Simulation summary

Ni2Si on O-terminated diamond(111) by r²SCAN → specific interface energy γi -3.75 J/m2
Cr(110) on Al2O3(100) (β-gallia structure) by r²SCAN+rVV10 with HSE06 band edges → n-SBH 2.36 eV
largely disordered Pb3La on amorphous Al2O3 by r²SCAN (remark: a learned potential made the glass) → Φm of the separated electrode 2.999 eV, work of adhesion Wad for rigid separation 1.381 J/m2
crystalline VW electrode on amorphous Al2O3 by r²SCAN (remark: a learned potential made the glass) → Φm of the separated electrode 4.826 eV, work of adhesion Wad for rigid separation 2.902 J/m2